With r2SCAN+rVV10, we obtain for O1 S2 Se3 Sn4 Te2 (Pm) (biaxially strained by +1.6% in the (001) plane) a calculated band gap of 0.00 eV.
With PBEsol+DMFT, we obtain for Cu3 Mo1 Ti4 (P4/mmm) (uniaxially strained by -2.4% along [100]) a calculated band gap of 0.00 eV.
With HSE06+D3(BJ), we obtain for Hf2 Nb1 S5 Te1 (Cm) a calculated band gap of 0.00 eV.
Calculations on Hf2InN (R3m) with r2SCAN yield a calculated band gap of 0.00 eV.
With HISS, we obtain for Cd1 Cs1 F6 Ni1 Rb1 (F-43m) ((111)-layered antiferromagnetic order) a calculated band gap of 6.94 eV.
Calculations on Ti5Ru3 (Im-3m) with HSE12s yield a calculated band gap of 0.00 eV.
Calculations on Fe12 Ga1 Ge3 (Imm2) (FM ordering) with r2SCAN yield a calculated band gap of 0.00 eV.
With PBEsol, we obtain for Ca2ZnWO6 (I4/m) (on the lattice of Sr2ZnWO6) a calculated band gap of 2.96 eV.
Calculations on Fe1 Lu1 O6 Sr2 (Fm-3m) (biaxially strained by -1% in the (001) plane) with HSE06 (remark: not the ground state) yield a calculated band gap of 1.72 eV.
Calculations on Nb1 Pt4 Se8 Te2 (P3m1) with PBEsol+SOC yield a calculated band gap of 0.00 eV.
With PBEsol, we obtain for MgZn5SiO8 (Immm) a calculated band gap of 1.61 eV.
Calculations on Ni1 Pd2 Rh7 (C2) with PBEsol yield a calculated band gap of 0.00 eV.